When 1-octanethiol adsorbed on methylated amorphous SiO2 with 2.8 Si-CH3/nm² and 1.4 OH/nm² (model of SiOCH) (2.90 nm² cell, gas at 10 Pa) is calculated with transition-state theory on r²SCAN+rVV10 (remark: not checked against measurements; one patch of a glass that a learned potential made; the slab may have a lower form), the log₁₀ of the equilibrium fractional surface coverage of the undissociated molecule at 250 °C, reactions excluded is -7.0.